| compound | symmetry | functional | energy above hull [meV/atom] | cohesive energy [eV/atom] | density [g/cm³] |
|---|---|---|---|---|---|
| Al1 K2 P2 Rb1 | Ibam | r2SCAN+rVV10 | 23 | 2.86 | 2.35 |